{"formula": "YGaAl", "sg": "P6̄m2, hexagonal", "xc": "r²SCAN", "calculated band gap [eV]": 0.0}
{"formula": "Mn2Be", "sg": "I4/mcm", "xc": "r²SCAN", "calculated band gap [eV]": 0.0}
{"formula": "CsAsO2", "sg": "Pc", "xc": "r²SCAN", "calculated band gap [eV]": 3.6}
{"formula": "LiBI4", "sg": "I-4", "xc": "r2SCAN+rVV10", "calculated band gap [eV]": 3.1}